DFT results

* SnPb<sub>6</sub>AlZr<sub>10</sub> in P-31m, no. 162: vdW-DF-cx near-Fermi-level density of states (DOS, window half-width ≈ 0.4 eV) 0.616 states/eV per atom